Task: estimate the r²SCAN shifted to the HSE06 gap + SOC result for BaBiLiS3 (space group P21/m).
Answer: calculated onset above band gap 0.06 eV, onset of direct absorption at 10 per μm 2.44 eV, direct absorption at 589 nm 2.5 per μm and efficiency of an ideal solar cell 0.5 μm thick by direct absorption 22.5 %

Task: estimate the r²SCAN+U+rVV10 shifted to the HSE06 gap result for Br8InTi2 (space group C2/m).
Answer: calculated onset above band gap 0.01 eV, onset of direct absorption at 10 per μm 1.16 eV and efficiency of an ideal solar cell 0.5 μm thick by direct absorption 29.5 %

Task: estimate the r²SCAN+rVV10 shifted to the HSE06 gap result for InSbSe (space group Cm).
Answer: calculated onset above band gap 0.44 eV, onset of direct absorption at 10 per μm 2.56 eV, direct absorption at 589 nm 4.0 per μm and efficiency of an ideal solar cell 0.5 μm thick by direct absorption 16.9 %

Q: What does r²SCAN+rVV10 shifted to the HSE06 gap give for Bi3GaS6 (space group Cmc21)?
A: The calculated onset above band gap is 0.23 eV, the onset of direct absorption at 10 per μm is 2.53 eV, the direct absorption at 589 nm is 0.00 per μm and the efficiency of an ideal solar cell 0.5 μm thick by direct absorption is 13.5 %.